r²SCAN+U gives Ba4FeO5 in P1, no. 1 a mass density of 5.42 g/cm3 and an energy above the convex hull of competing phases of 100 meV per atom.
r2SCAN gives SrAgO2 in C2/m, no. 12 a mean atomic volume of 15.5 Å³ per atom.